DFT results

O2 adsorbed on Ge(100)-(2×1) with one OH and one H per dimer, all OH on the same side of the row, coverage 0.78 per nm², reacted: 2 of its O on 1 Ge, inserted into a surface bond, and in the surface 1 Ge-Ge bond opened by RPBE-D3//r2SCAN+rVV10 (remark: not checked against measurements; other products may be lower) -> reaction energy for chemisorption from the gas, with reaction at the surface (negative = exothermic) -1.23 eV
substitutional F on the O site in amorphous Ga-Zn-O (Ga:Zn = 2:1), on a threefold-coordinated O site with Ga neighbors at 1.85, 1.90 and 1.90 Å in the pristine host by r2SCAN (remark: a learned potential made the glass; not checked against measurements; one site in one model) -> (+1/-1) CTL below the CBM -0.31 eV
added boron atom in amorphous Ta2N, average over simulation cells, without tunneling correction by r2SCAN + harmonic transition-state theory (remark: not checked against measurements; an unconverged hop may be higher; for H in metallic glasses such barriers are mostly above the measured ones; a learned potential made the glass; may be off by several orders of magnitude) -> decadic logarithm of the 25 °C diffusion constant in m²/s -60.4, decadic logarithm of the 100 °C diffusion constant in m²/s -49.6, decadic logarithm of the 400 °C diffusion constant in m²/s -30.4
Os_Mo in free-standing monolayer 2H-MoTe2 by r2SCAN+rVV10+SOC (remark: such values missed their lab check) -> acceptor ionization energy (0/-1) 1.01 eV, (0/-1) CTL below the CBM 0.02 eV, absolute (0/-1) transition level (vacuum level = 0) -3.93 eV